According to r2SCAN+rVV10, P4/mmm FePt(100) on Fm-3m CoSi2(110) has an interfacial work of separation of 4.36 J m-2, a shortest interatomic distance across the interface of 2.40 angstrom and a contact potential difference Φ(FePt) − Φ(CoSi2) of -0.172 eV.
According to r2SCAN+rVV10, the AlF3(10−10)–Au(111) interface (remark: this method failed a lab check: a work of adhesion's change between two substrates) has an interfacial work of separation of 0.200 J m-2, an adhesion work (no more than twice the surface energy of the metal) of 0.198 J m-2 and a Young contact angle θY of 147 °.
At the r2SCAN+rVV10 level, Li(100)/Pt2Te3(0001) shows an interfacial work of separation of 1.21 J m-2, a shortest interatomic distance across the interface of 2.56 angstrom and a contact potential difference Φ(Li) − Φ(Pt2Te3) of -1.66 eV.
At the r2SCAN+rVV10 level, Pb(111)/rhombohedral InSe(0001) (remark: this method failed a lab check: work of separation) shows an interfacial work of separation of 0.386 J m-2.
According to r2SCAN+rVV10, SiO2(110) (I-42d)/ZnO(10-10) has an interfacial work of separation of 0.777 J m-2, a shortest interatomic distance across the interface of 1.65 angstrom and an interface dipole (ID) of 0.451 eV.
According to r2SCAN+rVV10, Cu2GeSe3(010)/La2Hf2O7(110) has an interfacial work of separation of 0.818 J m-2, a shortest interatomic distance across the interface of 1.80 angstrom and an interface dipole (ID) of 1.06 eV.
At the r2SCAN+rVV10 level, BaAgP(10-10)/SrTiO3(100) shows an interfacial work of separation of 0.658 J m-2, a shortest interatomic distance across the interface of 2.19 angstrom and an interface dipole (ID) of -0.282 eV.
At the r2SCAN+rVV10 level, Pa-3 RuS2(100) on Pnma SrZrO3(010) shows an interfacial work of separation of 1.03 J m-2, a shortest interatomic distance across the interface of 2.37 angstrom and an interface dipole (ID) of 0.300 eV.
According to r2SCAN+rVV10, Mo(110) on Mo2C(101) (ζ-Fe2N structure) has an interfacial work of separation of 4.62 J m-2, an adhesion work (no more than twice the surface energy of the metal) of 4.62 J m-2, a Young contact angle θY of 68.2 ° and an interfacial spacing d of 1.60 angstrom.
According to r2SCAN+rVV10, Ti(0001)/HfRu(111) has an interfacial work of separation of 5.01 J m-2, a shortest interatomic distance across the interface of 2.31 angstrom and a contact potential difference Φ(Ti) − Φ(HfRu) of 0.421 eV.
According to r2SCAN+rVV10, NiAl(110)/CuSe2(001), coincidence cell 3 has an interfacial work of separation of 1.84 J m-2, a shortest interatomic distance across the interface of 2.33 angstrom and a contact potential difference Φ(NiAl) − Φ(CuSe2) of -0.335 eV.
According to r2SCAN+rVV10, WC(10-10)/SrTiO3(110) (remark: this method failed a lab check: work of separation) has an interfacial work of separation of 1.20 J m-2.